{"compound": "zinc(II) oxide", "system": "Li–Cu complex (LiZn–CuZn), charge -1, spin 1/2, about Cs symmetry, nucleus: Zn with 4 O at 1.97 to 1.98 Å, 3.25 Å from the atom with the most spin, mean of 2 alike", "method": "PBEsol on HSE06 geometries", "quadrupole coupling eQVzz/h of ⁶⁷Zn [MHz]": -0.91, "net spin on the atom (in its Voronoi cell) [electrons]": 0.006}